DFT results

* cubic CaAu5(311) surface [F-43m]: r2SCAN meta-GGA surface energy 0.91 J m⁻²
* Ta2TeO8 [P21/c], (11-1) surface: r2SCAN meta-GGA surface energy 1.15 J m⁻²
* Ni4V2O9 [P-3c1], (10-14) surface: r2SCAN+U (remark: may be polar) surface energy 1.19 J m⁻²
* cubic Ca3AlO(110) surface [Pm-3m]: r2SCAN meta-GGA surface energy 0.87 J m⁻²
* MgGa2As2 [R-3m], (10-17) surface: r2SCAN meta-GGA surface energy 0.63 J m⁻²
* TaNb6Al [I4/mmm], (301) surface: r2SCAN meta-GGA surface energy 2.46 J m⁻²
* tetragonal CaCoN(101) surface [P4_2/mmc]: r2SCAN meta-GGA surface energy 1.37 J m⁻²
* Ga8Te7Se5 [Pm], (011) surface: r2SCAN+rVV10 surface energy 0.49 J m⁻²
* orthorhombic oxygen difluoride (OF2) [Aea2], (211) facet: r2SCAN meta-GGA surface energy 0.03 J m⁻²
* cubic VW7(110) surface [Im-3m]: r2SCAN meta-GGA surface energy 3.49 J m⁻²
* orthorhombic GdMnNi2Cu2(010) surface [Imm2]: r2SCAN meta-GGA surface energy 1.64 J m⁻²
* D019 Ti3Ga(30-31) surface: r2SCAN meta-GGA surface energy 2.09 J m⁻²